First-principles data

Formula; Symmetry; System; Theory; Result
cesium silver selenide (CsAg3Se2); C2/m, no. 12; (100) surface, 7.6 Å slab; DFT-LDA; IP 3.88 eV
ordered Hf0.5Ti0.5Se2; P2/m, no. 10; -; r2SCAN+D3(BJ); ΔE_mix vs. P-3m1 HfSe2 and P-3m1 TiSe2 15.91 meV atom⁻¹
zirconium carbide (Zr3C2); R-3m, no. 166; neutral Zr vacancy (VZr) (6-fold site), carbon-rich, 35 atoms/cell; DFT (PBEsol); formation energy E_f 6.38 eV
Co2Ni3Cu2; I4mm; (100) surface, 6.1 Å film; SOGGA; workfunction 4.49 eV